Computed values

Q: What does PBEsol give for W on the I site (WI) (site 2 of 4) in AuNaI$_4$O$_{12}$ (#1) (site fraction 1/8) (remark: doubtful: two programs disagree under PBEsol)?
A: The energy of substitution is -4.97 eV.

Task: estimate the TM result for Sn on the Sc site (SnSc) in scandium monotelluride (#194) (with 25% tin).
Answer: near-Fermi-level density of states (DOS, window half-width ≈ 0.4 eV) 0.635 states/eV per atom

Task: estimate the r²SCAN result for Mn on the Cu site (MnCu) in CuLuAs$_2$ (#129) (site fraction 1/8) (remark: doubtful).
Answer: energy of substitution -0.49 eV

Q: What does evGW0@r²SCAN give for neutral antisite Sc on the Ga sublattice (ScGa) (site 1 of 4) in AlGa$_4$ScN$_6$ (#156) (cell size N$_{atoms}$ = 36)?
A: The calculated largest gap near E$_F$ is 3.922 eV and the calculated energy separation between the highest filled and lowest empty states is 3.922 eV.